DFT results

At the GGA-PBEsol level, tetragonal Cu2BeSiS4 (I-42m) (ε_biax = +2% in the (100) plane) shows a computed electronic band gap of 1.43 eV.
According to ωB97X, tetragonal ZnK2SiTe4 (I-42m) has a computed electronic band gap of 6.03 eV.